Computed values

## CaFeF5 (P21/c), (10-4) surface, ending in 2 F over CaFeF, from the bulk band edges
r2SCAN+U results
ionisation energy: 8.28 eV

## GaAgSeS (I212121, orthorhombic), (110) surface, Se termination above AgGa, from the bulk band edges
HSE06 results
ionisation energy: 6.29 eV

## SnZr3O8 (P-43m, cubic), (100) surface, 2 O termination above 2 Zr, from the bulk band edges
r²SCAN results
ionisation energy: 8.01 eV

## gallium(III) selenide (Ga2Se3) (I41md, tetragonal), (101) surface, a half-occupied layer of Ga termination above 3 Se, from the bulk band edges
HSE06 results
ionisation energy: 5.65 eV